{"formula": "diffusion of the Si vacancy along the coincidence interface of tetragonal WSi2(110) with Ti-terminated TiN(111)", "case": "commensurate 4:9 interface supercell, rotated 0.2°, TiN strained 1.2%/0.4%", "xc": "r2SCAN meta-GGA", "remark": "this method missed its lab check; an idealized interface", "segregation energy of the defect from the WSi₂ lattice interior (negative = trapped at the boundary) [eV]": -0.67}
{"formula": "diffusion of the pair of substitutional B and a vacancy on Si sites along the (114)[1-10] symmetric tilt grain boundary in C11b WSi2", "xc": "DFT (PBEsol)", "remark": "not checked against measurements", "segregation energy of the defect from the WSi₂ lattice interior (negative = trapped at the boundary) [eV]": -3.00}